[transition-state theory on optB88-vdW//r2SCAN+rVV10] dried amorphous SiO2, with strained, exposed Si and 1.4 free OH per nm², reaction SnCl4 → SnCl3* + Cl* (opening one of the surface's Si-O bonds), 1.45 nm² cell, gas at 10 Pa (remark: r2SCAN+rVV10 missed its lab check on sticking probabilities; an unconfirmed saddle; one patch of a glass that a learned potential made; the slab has a lower form; with estimated vibrations): kB T² d ln k/dT for the reaction from the adsorbed state at 250 °C = 0.70 eV, decadic logarithm of the rate coefficient in s⁻¹ for reaction out of the adsorbed state at 250 °C = 6.4, log10 of the back-reaction rate constant in s⁻¹ at 250 °C = -8.0, log10 of the fraction of impinging molecules that react at 250 °C = -2.6